Computed values

Task: estimate the r²SCAN result for InF3 (R-3c).
Answer: incompressibility 20 GPa

Task: estimate the r2SCAN, quasi-harmonic to first order result for Ca2Pd3O8 (C2/m).
Answer: mean linear thermal expansion coefficient at 300 K from r2SCAN 5.84 ppm/K, r2SCAN average linear TEC in the range 300–1000 K 7.3 ppm/K, r2SCAN Grüneisen parameter γ at 300 K 0.89 and r2SCAN thermal pressure coefficient at 300 K 2.17 MPa/K